Computed values

At the r2SCAN level, an O atom (bonded to 1 In and 3 Zn; 2.57 Å from the defect) at interstitial H (charge -1; as H on metal; nearest metals Zn at 1.7 Å, Zn at 1.7 Å, Zn at 2.5 Å, Zn at 2.7 Å and Zn at 2.8 Å) in a-In-Zn-O (cation ratio In:Zn = 1:3) (remark: such values missed their lab check; a learned potential made the glass; usually not the lowest form at this charge) shows a ¹⁷O quadrupole coupling constant (C_Q) of -2.00 MHz and a quadrupolar asymmetry parameter η_Q of 0.18.
At the LDA level, an anatase TiO2 supercell of 12 formula units with 1 Ti replaced by Ca and 1 O vacancy (stress-free monoclinic cell (Cm), most stable ordering examined, axes of the anatase prototype with a ≤ b, constant-strain values for one domain at 0 K) (remark: the same calculation in r2SCAN+rVV10 missed its lab check) shows a b-axis relative permittivity between −1 and +1 MV/cm of 44.4, an induced dipole moment per unit volume along b in a 1 MV/cm field of 3.85 μC/cm² and a stored energy density U under an electric field of 1 MV/cm along b of 1.92 J/cm³.
According to a collision-limit estimate on ωB97M(2)//PBE0-D3(BJ), the gas-phase reaction Ta(CH2Ph)Cl4 → TaCl4 + CH2Ph (remark: not checked against measurements) has a maximum possible log10 k∞ at 200 °C, k∞ in s⁻¹ of -2.5, a maximum possible log10 k∞ at 300 °C, k∞ in s⁻¹ of 1.4 and a maximum possible log10 k∞ at 400 °C, k∞ in s⁻¹ of 4.2.
At the r2SCAN+rVV10 level, pyridine adsorbed on fluorinated monoclinic HfO2(-111), with 18.3 F per nm² (molecular adsorbate, areal density 0.76 nm⁻²) (remark: the surface is metastable, as it has a lower form; a bond of the surface opens) shows an adsorbate net charge from Bader analysis of 0.16 e and a VL shift upon adsorption of -1.02 eV.
According to r2SCAN+rVV10, the reaction N-H* + WOCl4 → N-WCl4(OH)* on NH2/NH-terminated amorphous Si3N4 (4.3 NH2/nm², 4.3 NH/nm²) (1.16 nm² periodic slab model) (remark: this method missed its lab check on barriers; its edge-sharing tetrahedra may be unusually reactive; one patch of a glass that a learned potential made; other bonds change too; the slab has a lower form) has a ΔE‡ relative to the separated reactants of -0.61 eV.
According to HSE06, a Sn substitutional on Zr in monoclinic ZrO2 in P2_1/c, No. 14 (charge +1, spin 1/2, about C1 symmetry, nucleus: O with 1 Sn at 2.03 Å and 2 Zr at 2.06 to 2.17 Å, 2.75 Å from the atom with the most spin) has a smallest-magnitude principal value of the ¹⁷O hyperfine tensor of 1.12 MHz, a ¹⁷O HFC principal value A_ii (second largest in magnitude) of 1.59 MHz, a largest-magnitude principal value of the ¹⁷O hyperfine tensor of -9.62 MHz and a core spin-polarisation contribution to A_iso(¹⁷O) of 2.65 MHz.
At the transition-state theory on optB88-vdW//r2SCAN+rVV10 level, Mo(C6H6)2 adsorbed on a full inhibitor layer of aniline (bound by aniline + OH* → C6H6N* + H2O; 4.5 per nm²) on amorphous Al2O3 with 7.2×10¹⁴ OH/cm² (1.11 nm² periodic slab model) (remark: not checked against measurements; a structure isn't fully relaxed; one patch of a glass that a learned potential made; the slab has a lower form; with estimated vibrations) shows an Arrhenius activation energy of molecular desorption at 250 °C of 0.61 eV, a log10[k_des,mol (s⁻¹)] at 150 °C of 9.1, a log10[k_des,mol (s⁻¹)] at 250 °C of 10.6 and a log10[k_des,mol (s⁻¹)] at 350 °C of 11.5.
At the HSE06 on r2SCAN geometries level, an In atom (bonded to 5 O at 2.07 to 2.30 Å) in amorphous In-Ga oxide (In:Ga = 3:1) (defect-free, quenched sample 4) (remark: such values missed their lab check, which had only other elements; a learned potential made the glass) shows a ¹¹⁵In C_Q of 308 MHz.